r²SCAN+rVV10 run on Hg₂CdO₆S [P1̄] finished: modulus of rigidity = 16 GPa, Young's modulus E = 45 GPa
DFT-r2SCAN run on CoCu₂O₃ [Pmmn], (021) surface, slab: large finished: energy of hydrogen adsorption with the regularized-restored SCAN (r²SCAN) functional = -0.418 eV
the study of doping limits (r²SCAN+rVV10, against HSE06's band edges) run on Cd4BeTe5 [I-4] finished: depth of the n-type pinning level below the bottom of the conduction band = 0.20 eV, Fermi-level limit for hole doping, measured upward from the top of the valence band = -0.37 eV, max(n-type doping limit below CBM, p-type doping limit above VBM) = 0.20 eV
r²SCAN+rVV10 run on Sn₂Cd₂SbP₃ [C2], (310) surface finished: surface formation energy = 0.76 J/m^2